DFT-LDA gives tetragonal Hf$_2$CTe$_2$ (No. 139) (remark: doubtful) an electronic density of states near the Fermi level (within about 0.2 eV) of 0.242 states/eV per atom.

optB88-vdW predicts that 1T-HfS$_2$ has a G$_{VRH}$ of 28.74 GPa, an E$_{VRH}$ of 70.31 GPa, an elastic stiffness coefficient c$_{11}$ of 146.6 GPa, an elastic stiffness coefficient c$_{12}$ of 29.07 GPa and an elastic stiffness coefficient c$_{13}$ of 11.29 GPa.